First-principles data

Compound & Symmetry & System & Functional & Remark & Result \\
\hline
Ba$_3$Au$_4$Al$_4$ intermetallic & I$\bar{4}$2m, No. 121 & neutral interstitial Al (Al$_\text{i}$), supercell of 33 atoms & r2SCAN & - & density of electronic states g(E) within roughly 0.4 eV on either side of the Fermi level 0.490 states/eV per atom \\
lithium tin bromide LiSnBr$_3$ & P2$_1$/m, No. 11 & (010) surface, 6.5-Å-thick slab & MS2 & doubtful: it includes the strain energy of another functional's geometry & specific surface energy 0.18 J/m2 \\